First-principles data

formula	space group	case	method	remark	highest zone-center phonon frequency [cm-1]
TeAsI	P3m1	-	PET-MAD-S 1.6+D3(BJ) (machine-learned potential)	without LO-TO splitting	215
BaAuNiF6	C2	-	MACE-MPA-0 (machine-learned potential)	without LO-TO splitting	403
SrAl2ZrO6	No. 155	-	PBEsol	without LO-TO splitting	780
Rb2AgAuCl5F	Fmm2	-	PET-MAD-S 1.6+D3(BJ) (machine-learned potential)	without LO-TO splitting	440
Ba3SrNi2As2O12	P-4m2	-	CHGNet 0.3.0 (machine-learned potential)	without LO-TO splitting	699
NaLaHf2O6	No. 146	-	PBEsol	doubtful; without LO-TO splitting	812
FeCoNi3	No. 63	-	PET-OMat-S (machine-learned potential)	without LO-TO splitting	271
C2H3AuClN	No. 11	pressurized to 1 GPa	SevenNet-l3i5+D3(BJ) (machine-learned potential)	without LO-TO splitting	3020
Sr2Au6In	No. 225	-	PET-MAD-S 1.6 (machine-learned potential)	without LO-TO splitting	164
C6H4ClNO2	No. 1	pressurized to 2 GPa	r2SCAN+D3(BJ)	without LO-TO splitting	3236
Sc5Rh4Pd	P4/mmm	-	MACE-MPA-0 (machine-learned potential)	without LO-TO splitting	261
C6HBr2N3O6	C2	at 1.5 GPa	rVV10	without LO-TO splitting	3158
Al3S2	R-3m	-	BEEF-vdW	without LO-TO splitting	338
Zn2GeTiP4	I-4	-	SevenNet-0 (machine-learned potential)	without LO-TO splitting	387
Sr2AgSn	P21/m	-	PET-OMat-S (machine-learned potential)	without LO-TO splitting	124
LiUFe4As4	No. 65	-	PET-OMat-S (machine-learned potential)	without LO-TO splitting	333
ordered Zn0.25Cd0.75Te0.25Se0.75	No. 160	-	MACE-MPA-0 (machine-learned potential)	without LO-TO splitting	170
Hf3Ti3CoSb2	No. 189	-	PET-OMat-S (machine-learned potential)	without LO-TO splitting	226
SrPdP	No. 194	-	MACE-MPA-0 (machine-learned potential)	without LO-TO splitting	220
Na4LiI5	R-3m	-	SevenNet-0 (machine-learned potential)	without LO-TO splitting	199
Co3AgAl3	I4mm	-	PET-OMat-S (machine-learned potential)	without LO-TO splitting	294
Mg6S5Se	No. 12	-	PBEsol	without LO-TO splitting	359
ordered Cd0.5Zn0.5Te	No. 160	under biaxial strain of -2% in the (0001) plane	PBEsol	without LO-TO splitting	181
ordered Ga2BiSe0.5S0.5	No. 119	-	SevenNet-0 (machine-learned potential)	without LO-TO splitting	122